Simulation summary

## an isolated pair of neutral Ar and Ru atoms, lowest electronic state found, positive if the Ru end is positive
scalar-relativistic r2SCAN results
μ at 0.25 Å separation: -0.41 D
μ at 0.3 Å separation: -0.06 D
μ at 0.35 Å separation: -0.68 D
μ at 0.4 Å separation: -2.23 D
μ at 0.45 Å separation: 0.53 D
μ at 0.5 Å separation: 0.35 D